When tetragonal AlPdMg2 (No. 123) (-3.6% uniaxial strain along [100], other dimensions held) is calculated with LAK, the density of states N(E) averaged over approximately E_F ± 0.2 eV is 0.310 states/eV per atom, the mean magnitude of the group velocity on the Fermi surface is 9.539 10⁵ m/s, the energy difference ΔE with respect to the unstrained lattice is 6.523 meV/atom and the σ (uniaxial, tension positive) is -3.393 GPa.